DFT results

At the rev-vdW-DF2 level, the sublimation Sn3(Me)6S3(s) → Sn3(Me)6S3(g) (crystal type: molecular, space group: P43212, formula units per primitive cell: 4) (remark: this method missed its lab check on differences between like compounds) shows a change in zero-point energy on sublimation of -4.4 kJ/mol. At the optB88-vdW level, hafnium disulfide (HfS2) (P-3m1) (1T polytype, shearing of (0001) planes in the [1-100] direction, other stresses allowed to relax) (remark: the indices depend on the axes' setting, which may be turned 180° about c from the usual one) shows a true shear stress (at 1.4% shear strain) of 0.13 GPa, a true shear stress (at 3.5% shear strain) of 0.27 GPa, a true shear stress (at 7% shear strain) of 0.41 GPa, a true shear stress (at 8.8% shear strain) of 0.44 GPa, a true shear stress (at 10.5% shear strain) of 0.43 GPa and a true shear stress (at 14% shear strain) of 0.35 GPa. According to finite-field PBEsol, those unreacted O-H bonds that were held in place (2 per cell) around the step Mg-O-H* + HfCl4 → Mg-O-HfCl3* + HCl (earlier: MgCp2 binds at O-H and loses Cp as CpH, then H2O replaces the grafted group's Cp with OH, releasing CpH) on SiO2(101) (α-cristobalite, 4.9 single silanols/nm²) (in-plane cell area of 1.6 nm²) (remark: not checked against measurements; other bonds also changed, which the equation doesn't show; each bond is taken as a local mode) has a summed infrared intensity of their stretches (before the step, field normal to the surface) of 10 km/mol. At the r2SCAN level, the interstitial-substitutional O-P pair (P on the Ru site) in ruthenium (Ru) (P6_3/mmc) (96-atom host supercell) shows a O-P distance (in the most stable configuration found) of 1.67 Å. According to HSE06, a Si dangling bond (backed by three O) with added O near the interface of nitrided SiO2 on Si(001) (within non-crystalline SiO2, 5.9 Å from interface no. 1) (remark: one site in one model; the site was built around H, so may be tight; a lower structure may be missing; the passivant also bonds to other atoms; not checked against measurements) has a binding energy (positive if bound) relative to a free O atom (charge -1 before and after) of 7.60 eV, a binding energy (positive if bound) relative to a free O atom (Fermi level at the VBM of Si) of 5.57 eV, a binding energy (positive if bound) relative to a free O atom (Fermi level at mid-gap of Si) of 6.31 eV and a binding energy (positive if bound) relative to a free O atom (Fermi level at the CBM of Si) of 6.87 eV. At the PBEsol on HSE06 geometries level, the F-vacancy pair (F_O–V_O) in hafnia (HfO2) (Pca2_1) (charge 0, spin 1/2, on the O site with 3 Hf at a mean 2.10 Å and the O site with 4 Hf at a mean 2.18 Å, about C1 symmetry, nucleus: Hf with 7 O at 2.04 to 2.27 Å, 3.49 Å from the atom with the most spin) (remark: the electron may be partly the host's own) shows a net spin on the atom (in its Voronoi cell) of 0.009 electrons. According to r2SCAN, C_i near SiO2/4H-SiC on the polar (0001) and (0001̄) faces (model 3) (4.9 Å into the amorphous SiO2 from interface 1, the Si face, (0001), of 4H-SiC against SiO2, bonded to 1 O + 1 Si at charge +2, bonded to 1 O + 2 Si at charge -1, Fermi level at the VBM of 4H-SiC, against graphite) (remark: one site in one model; not checked against measurements) has a formation energy (charge +1) of 4.91 eV. At the r2SCAN on HSE06 geometries level, the Mg-vacancy pair (Mg_Ti–V_O) in antiferrodistortive STO (charge +1, spin 1/2, on the O site with 4 Sr and 2 Ti at a mean 2.49 Å, about C1 symmetry, nucleus: O with 2 Ti at 1.87 to 2.07 Å and 3 Sr at 2.60 to 3.04 Å, 2.69 Å from the atom with the most spin) (remark: this charge is never the stable one; some of the distortion may be the host's own; in a test radical the isotropic part was over 25% off the all-electron value) shows an isotropic ¹⁷O hyperfine coupling a of -2.73 MHz and an axial ¹⁷O hyperfine coupling b (A∥ = a + 2b) of -4.30 MHz. At the harmonic transition-state theory on rev-vdW-DF2 level, the surface reaction AlCl3(a) → AlCl2(a) + Cl(a) on the Al termination of Al3Ta(110) in the presence of 17.2 preadsorbed Al atoms per nm² (in-plane cell area 1.4 nm²) (remark: this method missed its lab check on clean surfaces' barriers; the saddle has no imaginary mode on a rigid slab; may be too fast, as any rise to the separated fragments isn't counted) shows a log10 of the forward rate constant in s⁻¹ (200 °C) of 10.5, a log10 of the forward rate constant in s⁻¹ (300 °C) of 10.9, a log10 of the forward rate constant in s⁻¹ (400 °C) of 11.2 and a log10 of the reaction probability per collision from the gas (300 °C) of 0.0. At the r2SCAN with HSE06 band edges level, a Ti interstitial (Ti_i) in hafnon (hafnium silicate) (optimal growth conditions for doping, Ti at -1.25 eV on a chemical-potential scale where the pure element is 0) (remark: a lower state may be missing; not checked against measurements) shows a formation energy with Fermi level at valence band top (charge +2) of -3.80 eV, a formation energy with Fermi level at valence band top (charge +1) of 0.95 eV, a formation energy with Fermi level at valence band top (charge 0) of 6.58 eV, a formation energy with Fermi level at valence band top (charge -1) of 11.88 eV, a formation energy with Fermi level at valence band top (charge -2) of 17.63 eV and a formation energy with Fermi level at valence band top (charge -3) of 24.92 eV. According to PBE0-D3(BJ)/SMD//B3LYP-D4, the aqueous oxidation of the Si-Ge bond of Si(OH)-Ge at a corner of a ten-atom cage cut from silicon and capped with H, as on a (111) face, with Si elsewhere (a cluster model of SiGe) by HO2⁻ (3 additional explicit water molecules, 1 M etchant, stepwise oxidation) (remark: this method missed its lab check; the change with temperature is unreliable; ωB97M-V's barriers for Ge and SiGe are far above those from measured etch rates) has a log10 of the Eyring rate per bond in s⁻¹ (80 °C, 1 mol/L of etchant) of 5.3. According to rev-vdW-DF2, SiI3CH3 adsorbed on Si-terminated Mo5Si3(110) (remark: this method missed its lab check) has an adsorption energy (negative if bound) of -0.86 eV and a formation energy (against CH4(g), SiH4(g), HI(g) and H2(g)) of -2.81 eV.